First-principles data

Calculations on a Ga atom (bonded to 4 O; 3.21 Å from the defect) at an O vacancy holding one H (charge -1; as H on metal; the missing O was bonded to 1 Ga and 2 Zn; nearest metals Zn at 1.6 Å, Ga at 1.7 Å, Zn at 2.1 Å, Zn at 2.8 Å and Zn at 3.7 Å) in underdense amorphous InGaZnO4 of density 5.24 g/cm³ with r²SCAN (remark: such values missed their lab check; a learned potential made the glass; it may ionize in a larger cell; metals trap two of the electrons, and in HSE06 such forms are almost never as stable as charge +1) yield a NQCC C_Q for Ga-71 of -10.9 MHz and a ηQ of 0.65. With r2SCAN with semicore states, we obtain for a Ga atom (bonded to 5 O at 1.88 to 2.03 Å) in amorphous Ga2O3 (a-Ga2O3) (non-defective cell, melt-quench realization 1) (remark: such values missed their lab check; a learned potential made the glass) a NQCC C_Q for Ga-71 of 10.1 MHz. Calculations on a Ga atom (bonded to 5 O at 1.88 to 2.12 Å) in non-crystalline Ga-Zn oxide of metal composition Ga:Zn = 5:1 (non-defective cell, melt-quench realization 2) with LAK on r2SCAN geometries (remark: such values missed their lab check; a learned potential made the glass) yield a NQCC C_Q for Ga-71 of 11.0 MHz. With LAK on r2SCAN geometries, we obtain for a Ga atom (bonded to 5 O; 2.68 Å from the defect) at an O vacancy (charge +2; the missing O was bonded to 3 In; nearest metals In at 2.2 Å, In at 2.5 Å, Ga at 2.7 Å, Zn at 2.7 Å and Zn at 2.8 Å) in amorphous 2:1:1 indium-gallium-zinc oxide (remark: such values missed their lab check; a learned potential made the glass; includes a lasting rearrangement of the glass) a NQCC C_Q for Ga-71 of 10.1 MHz.